First-principles data

* AmBaCuFeO5 in P4mm, No. 99: DFT-HSE06 calculated Eg^dir 2.07 eV
* Ba3P2 in P-3m1: DFT-HSE06 calculated Eg^dir 1.00 eV, calculated band gap in the presence of spin-orbit coupling 0.82 eV
* B2CdH4O6 in C2/c, No. 15: DFT-HSE06 calculated Eg^dir 6.45 eV, calculated band gap in the presence of spin-orbit coupling 6.02 eV
* BF7Sn2 in Pnma, No. 62: r²SCAN+rVV10 calculated Eg^dir 4.72 eV, calculated band gap in the presence of spin-orbit coupling 4.67 eV
* Br4CsFeK in P-1, No. 2: DFT-HSE06 calculated Eg^dir 3.56 eV
* MgCO3 in P321: DFT-HSE06 calculated Eg^dir 7.25 eV, calculated band gap in the presence of spin-orbit coupling 6.98 eV
* KRbTe2 in P-62m, No. 189: DFT-HSE06 calculated Eg^dir 1.71 eV, calculated band gap in the presence of spin-orbit coupling 0.92 eV, calculated SOC-corrected minimum direct gap 1.53 eV
* FMnS5 in P1, No. 1: DFT-HSE06 calculated Eg^dir 0.54 eV
* B3O5Rb in P212121, No. 19: DFT-HSE06 calculated Eg^dir 7.24 eV, calculated band gap in the presence of spin-orbit coupling 7.21 eV
* Ba3Ga2O6 in I4/mmm, No. 139: DFT-HSE06 calculated Eg^dir 2.94 eV, calculated band gap in the presence of spin-orbit coupling 2.42 eV
* elpasolite F6KRb2Sc: DFT-r2SCAN calculated Eg^dir 7.43 eV
* Na3S8UY3 in R-3m, No. 166: DFT-HSE06 calculated Eg^dir 2.72 eV